Calculations on Bi substituting for Y (Bi_Y) in AlB2-type YB2 (sublattice concentration 1/8) with rev-vdW-DF2 yield a N(E) within ~0.4 eV of EF of 0.305 states/eV per atom.